Formula	Symmetry	System	Method	Result
LaNb3O9	P21/m, No. 11	electron carriers	r2SCAN + spin-orbit coupling	thermoelectric power (TEP) at room temperature with doping of 1e+18 per cubic centimetre -597 μV/K; thermoelectric power (TEP) at room temperature with doping of 1e+19 per cubic centimetre -401 μV/K; thermoelectric power (TEP) at room temperature with doping of 1e+20 per cubic centimetre -219 μV/K; thermoelectric power (TEP) at room temperature with doping of 1e+21 per cubic centimetre -78 μV/K
La2MnN3	Immm	-	r2SCAN meta-GGA	rms displacement of La along the a axis at 298 K 0.067 Å; RMS atomic displacement (La, b axis, 298 K) 0.067 Å; u_rms of La along c at 298 K 0.063 Å; rms displacement of Mn along the a axis at 298 K 0.081 Å; RMS atomic displacement (Mn, b axis, 298 K) 0.057 Å; u_rms of Mn along c at 298 K 0.063 Å